Simulation summary

Zr2Pd2AlSb (I-42d), (110) surface, 8.8 Å film | HISS+SOC (remark: doubtful: it includes the strain energy of another functional's geometry) | specific surface energy 1.90 J/m^2